Computed values

r²SCAN+rVV10 predicts that a surface Zn atom (bonded to 3 O, and to F of the adsorbate; 1.4 Å below the adsorbate-free surface's top heavy atom) beside intact adsorbed MoF6 on hydroxylated wurtzite ZnO(0001) (5.6 bridging OH/nm²) (surface concentration Γ = 0.92 nm⁻²) (remark: the slab has an unscreened polarization field; partly dissociated, with a bond stretched by over 18%; a bond of the surface opens) has a d_min(Zn–O) of 1.94 Å, a largest bond length d(Zn–O) of 1.97 Å and a substrate–adsorbate bond distance d(Zn–F) of 2.15 Å.